First-principles data

## Cs2PbF6 (Fm-3m, No. 225)
SevenNet-l3i5 (machine-learned potential) results
bulk modulus: 13 GPa

## IrRhPt4Al8 (P2/m, No. 10)
PET-OMat-S (machine-learned potential) results
bulk modulus: 163 GPa